crystal & space group & system & method & remark & result \\
\hline
Zr$_{2}$Sn$_{2}$Se$_{5}$S$_{3}$ & - & ultrathin sheet & PET-MAD-S 1.6 (machine-learned potential) & - & formation energy from the elements -1.01 eV/atom \\
titanium niobium germanide TiNbGe$_{2}$ & Cmmm & (010) face, slab thickness = 9.4 Å & DFT-PBE & doubtful: it includes the strain energy of another functional's geometry & surface formation energy 1.06 J/m² \\
sodium bismuth sulfide NaBiS$_{2}$ & I4$_{1}$/amd & - & PBEsol+D3(BJ) & doubtful: it includes the strain energy of another functional's geometry & formation energy from the elements -0.89 eV/atom \\
Sn$_{2}$SiGeO$_{8}$ & Pmmm & - & DFT-PBEsol & - & cell volume per atom 10.5 Å³/atom \\
Sr2N & R-3m & (11-20) surface, 7.6 Å film & DFT-PBEsol & - & surface formation energy 0.58 J/m² \\
SiC$_{3}$ & P$\bar{4}$m2 & - & MEAM (force field) & - & bulk modulus B$_{0}$ 179 GPa \\
ordered MgI$_{1.25}$Br$_{0.75}$ & Cm & ultrathin sheet, N = 2 layers & PBE+D3 & - & E$_{vac}$ − E$_{CBM}$ 2.70 eV \\
intermetallic IrRhAl$_{2}$ & P4/mmm & (110) face, slab thickness = 8.4 Å & PET-MAD-S 1.6 (machine-learned potential) & - & surface formation energy 2.16 J/m² \\